Computed values

PBEsol predicts that CaZn4S5 (I-4m2) has an enthalpy of formation of -1.0 eV atom⁻¹.

HSE12 predicts that LaInSiGe (P3m1) has an electronic density of states near the Fermi level (within about 0.4 eV) of 0.240 states/eV per atom and a frequency of the highest optical mode at Γ in the computed cell of 303.6 cm-1.